DFT results

r2SCAN meta-GGA gives Na4Sc3InSi8O24 in P2, monoclinic a density of 3.44 g/cm³, an energy above competing phases of 1 meV/atom and a cohesive energy of 6.14 eV/atom.